Calculated properties

* antifluorite K2ReBr6: HSE06@PBE (remark: not the ground state) calculated bandgap energy 2.6 eV
* PtNi3Ge2Si2 (space group Pm): MACE-MPA-0 (machine-learned potential) bulk modulus B0 147 GPa
* C14 HfAl2 (space group #194), (0001)-plane biaxial strain: -0.8%: PET-MAD-S 1.6 (machine-learned potential) average volume per atom 17 Å³ per atom
* inverse spinel MgGa2O4 (space group #74), under uniaxial strain of -2.4% in the [010] direction, other dimensions fixed: MACE-MPA-0 (machine-learned potential) strain energy 5.993 meV/atom, uniaxial stress (+ tensile, − compressive) -7.762 GPa